{"compound": "amorphous In-Ga oxide (In:Ga = 2:1)", "system": "Ga atom (bonded to 5 O; 3.83 Å from the defect) (the lower in shift of 2 such) at interstitial H (charge -1; as H on metal; nearest metals Ga at 1.8 Å, In at 1.9 Å, Ga at 2.5 Å, Ga at 2.9 Å and Ga at 3.1 Å)", "method": "r²SCAN", "remark": "not checked against measurements; a learned potential made the glass; usually not the lowest form at this charge; without the cell's charged background, about 0.2 eV higher per unit of positive charge; with the core hole its sign may differ", "initial-state Ga 1s binding energy relative to the average for gallium in the defect-free film [eV]": -0.12, "initial-state gallium 1s core-electron binding energy minus that of the same atom without the defect [eV]": 0.01}
{"compound": "cleavage of the Sc–O bond by aqueous HF2⁻ in the ScCl2(H2O)-OSc(OH)2(H2O) cluster model of Sc2O3", "system": "1 M etchant, 3 more waters treated explicitly, bond from the metal to the incoming group forms first", "method": "PBE0-D3(BJ)/SMD//B3LYP-D4", "remark": "this method missed its lab check; the change with temperature is unreliable; the metal has fewer neighbors than in many solids, so may react far more easily than its film; the metal may hold too few waters; ωB97M-V's barriers on metals are below measured ones; forms with a further bridge, which can be much lower, were left out", "log10 of the per-bond transition state theory rate in s⁻¹ at 80 °C in 1 M etchant": 6.1}
{"compound": "bare iridium (111) substrate", "system": "band of the antisymmetric deformation of CH3 bonded to O (2 modes per cell) at the reacting site before the step OMe* + H* → MeOH (earlier: MeOH dissociates at a bond to H), A_cell = 1.0 nm²", "method": "rev-vdW-DF2", "remark": "such values missed their lab check in r2SCAN+rVV10", "harmonic vibrational frequency (intensity-weighted average) [cm⁻¹]": 1363}
{"compound": "CH3CHCH2* → CH3CHCH* + H* on Si/Ti-terminated Ti5Si3(0001)", "method": "r2SCAN+rVV10//rev-vdW-DF2", "remark": "not checked against measurements; run without spin, with rev-vdW-DF2's change with spin added; the program warned about an electronic state", "ΔE_rxn (species adsorbed separately) [eV]": -1.21}